r2SCAN with HSE06 band edges run on M-YNbO4, antisite niobium on the yttrium sublattice (NbY) (remark: further charges may be stable) finished: E_ZPL (hole capture, initial charge +1) = 3.22 eV, Franck–Condon relaxation energy on hole trapping by the +1 charge state = 0.88 eV, mean phonon energy ħω for hole capture at q = +1 = 71 meV, Huang–Rhys factor (lower bound) for hole capture in the +1 charge state = 12.4, ΔE_b (classical, nonradiative hole capture, q = +1) = 1.58 eV, photoluminescence peak energy for radiative recombination of a valence-band hole with the defect in charge state +1 = 2.35 eV
r²SCAN run on 3R-CuGaO2, Cu/Ga site exchange, charge: 0 finished: energy required to interchange two atoms on nearby lattice sites = 2.96 eV
r2SCAN with HSE06 band edges run on 4H-SiC, molybdenum dopant on a carbon site (MoC), site 2b at 1/3 2/3 0.44 (remark: further charges may be stable) finished: unpaired electron count at charge +3 = 1, unpaired electron count at charge +2 = 0.00, unpaired electron count at charge +1 = 1, unpaired electron count at charge 0 = 0.00, unpaired electron count at charge -1 = 1
HSE06 run on wolframite-type GaTaO4 in P2/c, V on Ta's site (remark: further charges may be stable) finished: E_ZPL (hole capture, initial charge -1) = 2.65 eV, Franck–Condon relaxation energy on hole trapping by the -1 charge state = 1.11 eV, mean phonon energy ħω for hole capture at q = -1 = 74 meV, Huang–Rhys factor (lower bound) for hole capture in the -1 charge state = 15.0, ΔE_b (classical, nonradiative hole capture, q = -1) = 0.53 eV, photoluminescence peak energy for radiative recombination of a valence-band hole with the defect in charge state -1 = 1.54 eV
r2SCAN with HSE06 band edges run on monoclinic Cu2HgSiTe2S2 in C2, mercury-site vacancy (VHg) (remark: further charges may be stable) finished: unpaired electron count at charge -1 = 1, unpaired electron count at charge -2 = 0.00
r2SCAN with HSE06 band edges run on monoclinic La2GaN3 (lanthanum gallium nitride) in C2/c, antisite gallium on the lanthanum sublattice (GaLa), site 8f at 0.24 0.21 0.85, in equilibrium with the phases into which the crystal would decompose (remark: further charges may be stable) finished: formation energy for E_F in the middle of the band gap = 2.23 eV
r²SCAN run on Nb0.75Mo0.25Pt in Pmma, random solid solution finished: ⟨d_NN(Nb–Nb)⟩ = 2.86 Å, average niobium–molybdenum nearest-neighbour (NN) separation = 2.79 Å, average niobium–platinum nearest-neighbour (NN) separation = 2.83 Å, ⟨d_NN(Mo–Mo)⟩ = 2.76 Å, average molybdenum–platinum nearest-neighbour (NN) separation = 2.82 Å
HSE06 run on BiAl2Se4 in P4/nnc, Cl on Se's site finished: (+/−) thermodynamic transition level above the valence band edge = 2.21 eV, (+/−) thermodynamic transition level below the conduction band edge = 0.81 eV
r2SCAN with HSE06 band edges run on Cu2BeSiSe4 in I-42m finished: p-type pinning level above the valence band edge = -0.09 eV, E_C − E_F at the n-type dopability limit = 1.33 eV
r2SCAN with HSE06 band edges run on ilmenite-type CuVO3 in R-3, N on O's site, in the growth that favours it most finished: formation energy for E_F in the middle of the band gap = 2.61 eV
r²SCAN run on orthorhombic intermetallic Pd5Ga3 in Pbam, (201) surface, terminated by PdGa over Pd finished: surface relaxation Δz of the outer Pd atoms (relative to the slab center, outward positive) = -0.10 Å, surface relaxation Δz of the outer Ga atoms (relative to the slab center, outward positive) = -0.01 Å
r²SCAN run on devitrite (Na2Ca3Si6O16), small hole polaron finished: self-trapping energy = 1.19 eV, level energy relative to the VBM (E − E_VBM) = 2.75 eV, lattice deformation energy = 1.56 eV